Computed values

According to PET-OMAD-S (machine-learned potential), alpha-LiFeO2-type lithium indate ([001] axis strained uniaxially by +2%) has a strain energy of 0.980 meV per atom and a uniaxial tensile stress (negative in compression) of 1.312 GPa.

At the GGA-PBE level, a 2D sheet of tungsten disulphide (strained +4.8% along both in-plane axes) shows a strain energy of 67.47 meV per atom and an average in-plane stress (tensile positive) of 7.013 N/m.

At the PET-OMat-S+D3(BJ) (machine-learned potential) level, GaIn3N4 (P-43m) (under biaxial strain of +3.6% in the (110) plane, other dimensions fixed) shows a strain energy of 35.40 meV per atom and a mean in-plane stress σ∥ (positive = tensile) of 9.984 GPa.

According to PET-OMat-S (machine-learned potential), tetragonal perovskite monostrontium ruthenate (I4/mcm) (ε = +1.5% along [100], all other strain components zero) has a strain energy of 2.024 meV per atom and a uniaxial tensile stress (negative in compression) of 3.385 GPa.

According to GFN1-xTB (tight binding), Pt (Fm-3m) (+1.6% biaxial strain in the (001) plane) has a strain energy of 0.300 meV per atom and a mean in-plane stress σ∥ (positive = tensile) of 0.118 GPa.

At the r²SCAN level, Zr7P4O8 (P-1) (ε = +1.5% along [010], all other strain components zero) shows a strain energy of 1.602 meV per atom and a uniaxial tensile stress (negative in compression) of 2.342 GPa.

According to r²SCAN, NaCrSe2 (R-3m) (+3% biaxial strain in the (0001) plane, other dimensions held) (remark: doubtful) has a strain energy of 15.79 meV per atom.

According to GGA-PBE, MoWO6 (P4/mmm) (+0.5% biaxial strain in the (001) plane) has a strain energy of 1.118 meV per atom and a mean in-plane stress σ∥ (positive = tensile) of 2.942 GPa.

According to PBE+D3(BJ), MoTiSe4 (P-6m2) ([0001] axis strained uniaxially by +1%) has a strain energy of 0.172 meV per atom and a uniaxial tensile stress (negative in compression) of 0.516 GPa.

At the PET-OMAD-S (machine-learned potential) level, Lu2ScIn9 (P-3m1) (-0.8% biaxial strain in the (11-20) plane) shows a strain energy of 0.841 meV per atom and a mean in-plane stress σ∥ (positive = tensile) of -0.758 GPa.

At the MACE-MPA-0 (machine-learned potential) level, ZnLiC12 (P6/mmm) (biaxially strained by +1.6% in the (11-20) plane) (remark: doubtful: it relaxed to a cell whose proportions differ from the given one's by over 8%) shows a strain energy of 6.423 meV per atom and a mean in-plane stress σ∥ (positive = tensile) of 5.279 GPa.

According to GGA-PBE, TiSiC2 (P3m1) ([0001] axis strained uniaxially by -0.5%) has a strain energy of 0.133 meV per atom and a uniaxial tensile stress (negative in compression) of -0.722 GPa.

According to rigid-ion Morse (force field), Ti3CaBa2O9 (Amm2) (biaxially strained by -1.5% in the (001) plane) (remark: doubtful) has a strain energy of 6.206 meV per atom and a mean in-plane stress σ∥ (positive = tensile) of -5.489 GPa.

According to DFT-LDA, Sn3SSe2 (Cmmm) (+3.6% shear strain between [100] and [001]) has a strain energy of 2.122 meV per atom and a τ_shear of 0.758 GPa.

According to MACE-MPA-0 (machine-learned potential), sodium zinc orthosilicate (Pc) (biaxially strained by +1.2% in the (001) plane) has a strain energy of 0.996 meV per atom and a mean in-plane stress σ∥ (positive = tensile) of 1.024 GPa.

According to GGA-PBE, a 2D sheet of In4TeS3 (strained +2% along both in-plane axes) has a strain energy of 4.324 meV per atom and an average in-plane stress (tensile positive) of 0.607 N/m.

At the PET-OMat-S (machine-learned potential) level, hafnium zirconate (P-4m2) (biaxially strained by +0.8% in the (001) plane) shows a strain energy of 2.488 meV per atom and a mean in-plane stress σ∥ (positive = tensile) of 4.313 GPa.

According to GGA-PBEsol, Ga6Se7 (P2_1/m) (biaxially strained by +1.5% in the (001) plane) has a strain energy of 2.644 meV per atom and a mean in-plane stress σ∥ (positive = tensile) of 1.410 GPa.

According to GGA-PBE, In4GaAlN6 (Cm) (-1% uniaxial strain along [001]) (remark: doubtful: it includes the strain energy of another functional's geometry) has a strain energy of 2.247 meV per atom.

According to GGA-PBE, a 2D sheet of PtNbS4 (strained +4.8% along both in-plane axes) has a strain energy of 35.39 meV per atom and an average in-plane stress (tensile positive) of 3.093 N/m.

According to GGA-PBE, Cd2Mg2Se3Te (P3m1) (biaxially strained by +1.2% in the (0001) plane) has a strain energy of 1.895 meV per atom and a mean in-plane stress σ∥ (positive = tensile) of 0.833 GPa.

At the GFN1-xTB (tight binding) level, CuPt-ordered In2PAs (R3m) (+3% biaxial strain in the (10-10) plane, other dimensions held) shows a strain energy of 19.20 meV per atom and a mean in-plane stress σ∥ (positive = tensile) of 3.518 GPa.

At the PET-OMat-S (machine-learned potential) level, HfZrMo2Si2 (Pmc21) (-1.6% biaxial strain in the (001) plane) shows a strain energy of 8.947 meV per atom and a mean in-plane stress σ∥ (positive = tensile) of -5.197 GPa.

According to PET-OMat-S (machine-learned potential), Pd3Pt3CoMn (P-4m2) ([001] axis strained uniaxially by -3.6%) has a strain energy of 6.670 meV per atom and a uniaxial tensile stress (negative in compression) of -3.885 GPa.

According to SevenNet-l3i5 (machine-learned potential), InSc2N3 (Immm) ([100] axis strained uniaxially by -1.2%) has a strain energy of 1.606 meV per atom and a uniaxial tensile stress (negative in compression) of -3.565 GPa.

According to GGA-PBEsol, Ag2TaNbO6 (R3) (+2.4% biaxial strain in the (11-20) plane, other dimensions held) has a strain energy of 14.44 meV per atom and a mean in-plane stress σ∥ (positive = tensile) of 7.401 GPa.

At the MACE-MPA-0 (machine-learned potential) level, SnSi3Ge4 (Amm2) (under biaxial strain of +2.4% in the (010) plane, other dimensions fixed) shows a strain energy of 11.66 meV per atom and a mean in-plane stress σ∥ (positive = tensile) of 3.107 GPa.

According to Stillinger-Weber (force field), a 2D sheet of Mo2S3Se (strained +2% along both in-plane axes) has a strain energy of 8.895 meV per atom and an average in-plane stress (tensile positive) of 2.334 N/m.

According to r²SCAN, Pb3Si5 (Pmm2) (biaxially strained by -2% in the (001) plane) (remark: doubtful) has a strain energy of 5.528 meV per atom.

According to GFN1-xTB (tight binding), rock-salt indium(III) nitride (biaxially strained by +0.75% in the (001) plane) has a strain energy of 1.817 meV per atom and a mean in-plane stress σ∥ (positive = tensile) of 2.261 GPa.

At the GGA-PBE level, cubic CsO4Cl (F-43m) (biaxially strained by +0.8% in the (001) plane) shows a strain energy of -0.103 meV per atom and a mean in-plane stress σ∥ (positive = tensile) of 0.170 GPa.

At the MACE-MPA-0 (machine-learned potential) level, Bi2NiFe (Cmmm) (ε = +2.4% along [100], all other strain components zero) shows a strain energy of 4.256 meV per atom and a uniaxial tensile stress (negative in compression) of 2.652 GPa.